Calculated properties

formula; space group; case; functional; result
AlGa4N3P2; C2, monoclinic; -; HISS; theoretical E_gap 2.9 eV
GaIr3Si4Y2; C222, orthorhombic; Sn on the Si site (site 3 of 3), 1 in 12; HSE06; energy of substitution 0.7 eV
Ba7CaSr4(10-10) surface; P-3m1, trigonal; 17.5 Å film; BEEF-vdW; theoretical E_gap 0.0 eV
Ag2AuIn; I-4m2, tetragonal; Cd on the In site, 1 in 8; PBEsol; energy of substitution 0.0 eV
Ir4NiY5(110) surface; P4/mmm, tetragonal; 9.4 Å film; HSE06; theoretical E_gap 0.0 eV
MnPt2Sc(100) surface; I4/mmm, tetragonal; 8.2 Å film; r²SCAN+rVV10; "density of electronic states g(E) within roughly 0.2 eV on either side of the Fermi level 0.540 states/eV per atom; spin polarization P close to the Fermi level -4.81 %; maximum local spin moment 4.511 μ_B"
Mg2PbSe2Sn2Te3; Immm, orthorhombic; -; r2SCAN; volume 29 Å³ per atom
Na4LiI5; R-3m; neutral I vacancy (site 1 of 3), 30-atom cell; PBEsol; "net spin magnetisation per cell 0.999 μ_B; maximum local spin moment 0.034 μ_B"
CuGeTi; I4/mmm, tetragonal; -; LDA; volume 14 Å³ per atom
N2ScZr; R-3m, rhombohedral; -; PET-OMAD-S (machine-learned potential); volume 11 Å³ per atom
AlLa2Pt(11-20) surface; R3m, rhombohedral; 13.6 Å film; optPBE-vdW; work function φ 3.4 eV
HfTi3Ga2; Pmc21; (110) surface, 9.5 Å film; r²SCAN+SOC; theoretical E_gap 0.0 eV